Simulation summary

formula & symmetry & system & theory & remark & result \\
\hline
tetragonal PbTiO3 & P4mm & Sb on Pb's site, with the pure elements as reservoirs & HSE06 & not checked against measurements & ΔH$_{f}$ (E$_{F}$ = E$_{VBM}$ + E$_{g}$/2) 0.05 eV; stable charge state q at midgap E$_{F}$ 1 e; E$_{form}$ at the VBM (q = +1) -1.52 eV \\
rutile TiO2 & P42/mnm & Li on Ti's site, with the pure elements as reservoirs & rev-vdW-DF2 with HSE06 band edges & not checked against measurements & ΔH$_{f}$ (E$_{F}$ = E$_{VBM}$ + E$_{g}$/2) 5.22 eV; stable charge state q at midgap E$_{F}$ -3 e \\
monoclinic gallium oxide & - & gadolinium substituting for gallium, Wyckoff letter i, multiplicity 4, first shell of 6 O, mean neighbour distance 2.00 Å, atoms exchanged with the pure elements & rev-vdW-DF2 with HSE06 band edges & the guest's 4f shell is frozen; not checked against measurements & ΔH$_{f}$ (E$_{F}$ = E$_{VBM}$ + E$_{g}$/2) -2.70 eV; stable charge state q at midgap E$_{F}$ 0.00 e \\
diamond cubic Si & Fd-3m & interstitial Li, with the pure elements as reservoirs & r²SCAN with HSE06 band edges & a lower state may be missing; not checked against measurements & ΔH$_{f}$ (E$_{F}$ = E$_{VBM}$ + E$_{g}$/2) -0.05 eV; stable charge state q at midgap E$_{F}$ 1 e \\
indium phosphide & - & bismuth substituting for indium, using elemental reference phases for the atomic chemical potentials & HSE06 & not checked against measurements & ΔH$_{f}$ (E$_{F}$ = E$_{VBM}$ + E$_{g}$/2) 2.10 eV; stable charge state q at midgap E$_{F}$ 1 e; E$_{form}$ at the VBM (q = +2) 1.08 eV; E$_{form}$ at the VBM (q = +1) 1.39 eV; E$_{form}$ at the VBM (q = 0) 2.18 eV \\
rhombohedral BaTiO3 & R3m & interstitial Al, with the pure elements as reservoirs & HSE06 & a lower state may be missing; not checked against measurements & ΔH$_{f}$ (E$_{F}$ = E$_{VBM}$ + E$_{g}$/2) -0.91 eV; stable charge state q at midgap E$_{F}$ 3 e; E$_{form}$ at the VBM (q = +3) -7.34 eV; E$_{form}$ at the VBM (q = +2) -3.96 eV \\
beta-silicon nitride & - & titanium substituting for silicon, using elemental reference phases for the atomic chemical potentials & HSE06 & a hybrid suits this metal reservoir poorly; not checked against measurements & ΔH$_{f}$ (E$_{F}$ = E$_{VBM}$ + E$_{g}$/2) 0.05 eV; stable charge state q at midgap E$_{F}$ 0.00 e; E$_{form}$ at the VBM (q = 0) 0.05 eV; E$_{form}$ at the VBM (q = -1) 3.63 eV; E$_{form}$ at the VBM (q = -2) 9.04 eV \\
GaAl7N8 & Cm & C on Ga's site, an ordered alloy, with the pure elements as reservoirs & rev-vdW-DF2 with HSE06 band edges & not checked against measurements & ΔH$_{f}$ (E$_{F}$ = E$_{VBM}$ + E$_{g}$/2) 4.29 eV; stable charge state q at midgap E$_{F}$ 1 e \\
c-boron arsenide & - & antimony substituting for arsenic, using elemental reference phases for the atomic chemical potentials & HSE06 & not checked against measurements & ΔH$_{f}$ (E$_{F}$ = E$_{VBM}$ + E$_{g}$/2) 1.24 eV; stable charge state q at midgap E$_{F}$ 0.00 e; E$_{form}$ at the VBM (q = 0) 1.24 eV \\
ferroelectric lithium niobate & R3c & zinc substituting for lithium, using elemental reference phases for the atomic chemical potentials & HSE06 & not checked against measurements & ΔH$_{f}$ (E$_{F}$ = E$_{VBM}$ + E$_{g}$/2) 0.87 eV; stable charge state q at midgap E$_{F}$ 1 e; E$_{form}$ at the VBM (q = +1) -1.74 eV; E$_{form}$ at the VBM (q = 0) 2.97 eV \\
orthorhombic antimony selenide & Pnma & silicon substituting for antimony, Wyckoff 4c, CN = 5 (Se), d$_{avg}$ = 2.84 Å, μ$_{i}$ = μ$_{i}$(elemental phase) & HSE06 & a lower state may be missing; not checked against measurements & ΔH$_{f}$ (E$_{F}$ = E$_{VBM}$ + E$_{g}$/2) 0.19 eV; stable charge state q at midgap E$_{F}$ 1 e; E$_{form}$ at the VBM (q = +1) -0.54 eV \\
indium antimonide & - & chlorine at an interstitial site, using elemental reference phases for the atomic chemical potentials & HSE06 & an unsure finite-size correction; a lower state may be missing; not checked against measurements & ΔH$_{f}$ (E$_{F}$ = E$_{VBM}$ + E$_{g}$/2) 0.33 eV; stable charge state q at midgap E$_{F}$ 1 e; E$_{form}$ at the VBM (q = +1) 0.15 eV \\
LiNbO3-type lithium tantalate & - & titanium substituting for tantalum, using elemental reference phases for the atomic chemical potentials & r²SCAN with HSE06 band edges & not checked against measurements & ΔH$_{f}$ (E$_{F}$ = E$_{VBM}$ + E$_{g}$/2) 0.86 eV; stable charge state q at midgap E$_{F}$ -1 e \\
ordered Hf$_{0.5}$Zr$_{0.5}$O$_{2}$ & P-1 & arsenic substituting for hafnium, ordered alloy, chemical potentials referenced to the elemental phases & rev-vdW-DF2 with HSE06 band edges & not checked against measurements & ΔH$_{f}$ (E$_{F}$ = E$_{VBM}$ + E$_{g}$/2) 7.66 eV; stable charge state q at midgap E$_{F}$ -1 e \\
ZrSiO4 & I41/amd & interstitial Cu, with the pure elements as reservoirs & HSE06 & a lower state may be missing; not checked against measurements & ΔH$_{f}$ (E$_{F}$ = E$_{VBM}$ + E$_{g}$/2) 2.65 eV; stable charge state q at midgap E$_{F}$ 1 e; E$_{form}$ at the VBM (q = +3) -2.85 eV; E$_{form}$ at the VBM (q = +2) -2.72 eV; E$_{form}$ at the VBM (q = +1) -0.58 eV; E$_{form}$ at the VBM (q = -1) 10.83 eV \\
ordered Ge$_{0.25}$Si$_{0.75}$ & P-4m2 & niobium substituting for germanium, ordered alloy, chemical potentials referenced to the elemental phases & HSE06 & a hybrid suits this metal reservoir poorly; not checked against measurements & ΔH$_{f}$ (E$_{F}$ = E$_{VBM}$ + E$_{g}$/2) 3.12 eV; stable charge state q at midgap E$_{F}$ 0.00 e; E$_{form}$ at the VBM (q = +1) 2.86 eV; E$_{form}$ at the VBM (q = 0) 3.12 eV; E$_{form}$ at the VBM (q = -1) 3.64 eV \\
zinc oxide & - & antimony substituting for zinc, using elemental reference phases for the atomic chemical potentials & HSE06 & not checked against measurements & ΔH$_{f}$ (E$_{F}$ = E$_{VBM}$ + E$_{g}$/2) 1.71 eV; stable charge state q at midgap E$_{F}$ 2 e; E$_{form}$ at the VBM (q = +3) -2.04 eV; E$_{form}$ at the VBM (q = +2) -0.84 eV; E$_{form}$ at the VBM (q = +1) 0.53 eV \\
indium nitride & - & fluorine substituting for nitrogen, using elemental reference phases for the atomic chemical potentials & rev-vdW-DF2 with HSE06 band edges & an unsure finite-size correction; not checked against measurements & ΔH$_{f}$ (E$_{F}$ = E$_{VBM}$ + E$_{g}$/2) -4.45 eV; stable charge state q at midgap E$_{F}$ 2 e \\
zinc-blende CdS & F-43m & Y on Cd's site, with the pure elements as reservoirs & r²SCAN with HSE06 band edges & not checked against measurements & ΔH$_{f}$ (E$_{F}$ = E$_{VBM}$ + E$_{g}$/2) -3.48 eV; stable charge state q at midgap E$_{F}$ 1 e \\
ordered Mg$_{0.5}$Zn$_{0.5}$O & Pmc2$_{1}$ & hafnium substituting for zinc, ordered alloy, chemical potentials referenced to the elemental phases & rev-vdW-DF2 with HSE06 band edges & not checked against measurements & ΔH$_{f}$ (E$_{F}$ = E$_{VBM}$ + E$_{g}$/2) -4.85 eV; stable charge state q at midgap E$_{F}$ 2 e \\
magnesium oxide & - & aluminum at an interstitial site, using elemental reference phases for the atomic chemical potentials & rev-vdW-DF2 with HSE06 band edges & a lower state may be missing; an unsure finite-size correction; not checked against measurements & ΔH$_{f}$ (E$_{F}$ = E$_{VBM}$ + E$_{g}$/2) 6.08 eV; stable charge state q at midgap E$_{F}$ 3 e \\
gallium nitride & - & hydrogen substituting for nitrogen, using elemental reference phases for the atomic chemical potentials & r²SCAN with HSE06 band edges & not checked against measurements & ΔH$_{f}$ (E$_{F}$ = E$_{VBM}$ + E$_{g}$/2) 3.04 eV; stable charge state q at midgap E$_{F}$ 2 e \\
C & Fd-3m & interstitial Pt, with the pure elements as reservoirs & r²SCAN with HSE06 band edges & a lower state may be missing; not converged with the cell's size; not checked against measurements & ΔH$_{f}$ (E$_{F}$ = E$_{VBM}$ + E$_{g}$/2) 23.20 eV; stable charge state q at midgap E$_{F}$ 0.00 e \\
zinc telluride & - & hydrogen at an interstitial site, using elemental reference phases for the atomic chemical potentials & HSE06 & not checked against measurements & ΔH$_{f}$ (E$_{F}$ = E$_{VBM}$ + E$_{g}$/2) 1.66 eV; stable charge state q at midgap E$_{F}$ -1 e; E$_{form}$ at the VBM (q = +1) 0.62 eV; E$_{form}$ at the VBM (q = -1) 2.82 eV \\
zirconia & Pca2$_{1}$ & cerium substituting for zirconium, using elemental reference phases for the atomic chemical potentials & rev-vdW-DF2 with HSE06 band edges & not checked against measurements & ΔH$_{f}$ (E$_{F}$ = E$_{VBM}$ + E$_{g}$/2) 0.67 eV; stable charge state q at midgap E$_{F}$ 0.00 e \\
cubic Sc2O3 & Ia-3 & P on Sc's site, on the 8a site with 6 O neighbours at a mean 2.12 Å, with the pure elements as reservoirs & r²SCAN with HSE06 band edges & not checked against measurements & ΔH$_{f}$ (E$_{F}$ = E$_{VBM}$ + E$_{g}$/2) 6.07 eV; stable charge state q at midgap E$_{F}$ 2 e \\
cubic boron nitride & - & nickel at an interstitial site, using elemental reference phases for the atomic chemical potentials & HSE06 & a lower state may be missing; a hybrid suits this metal reservoir poorly; not checked against measurements & ΔH$_{f}$ (E$_{F}$ = E$_{VBM}$ + E$_{g}$/2) 12.06 eV; stable charge state q at midgap E$_{F}$ 0.00 e; E$_{form}$ at the VBM (q = +2) 8.48 eV; E$_{form}$ at the VBM (q = +1) 10.14 eV; E$_{form}$ at the VBM (q = 0) 12.06 eV; E$_{form}$ at the VBM (q = -2) 23.08 eV \\
wurtzite cadmium selenide & - & silicon substituting for cadmium, using elemental reference phases for the atomic chemical potentials & r²SCAN+rVV10 with HSE06 band edges & not checked against measurements & ΔH$_{f}$ (E$_{F}$ = E$_{VBM}$ + E$_{g}$/2) 1.09 eV; stable charge state q at midgap E$_{F}$ 2 e \\
sinoite (disilicon dinitride oxide) & - & platinum substituting for silicon, using elemental reference phases for the atomic chemical potentials & rev-vdW-DF2 with HSE06 band edges & not converged with the cell's size; not checked against measurements & ΔH$_{f}$ (E$_{F}$ = E$_{VBM}$ + E$_{g}$/2) 8.32 eV; stable charge state q at midgap E$_{F}$ -1 e \\
indium arsenide & - & oxygen substituting for arsenic, using elemental reference phases for the atomic chemical potentials & rev-vdW-DF2 with HSE06 band edges & not checked against measurements & ΔH$_{f}$ (E$_{F}$ = E$_{VBM}$ + E$_{g}$/2) -1.28 eV; stable charge state q at midgap E$_{F}$ 1 e \\
β-molybdenum disilicide & - & chlorine at an interstitial site, using elemental reference phases for the atomic chemical potentials & rev-vdW-DF2 with HSE06 band edges & an unsure finite-size correction; a lower state may be missing; not checked against measurements & ΔH$_{f}$ (E$_{F}$ = E$_{VBM}$ + E$_{g}$/2) 8.49 eV; stable charge state q at midgap E$_{F}$ 0.00 e \\
zinc-blende GaP & F-43m & Ni on Ga's site, with the pure elements as reservoirs & rev-vdW-DF2 with HSE06 band edges & not checked against measurements & ΔH$_{f}$ (E$_{F}$ = E$_{VBM}$ + E$_{g}$/2) 1.17 eV; stable charge state q at midgap E$_{F}$ -1 e \\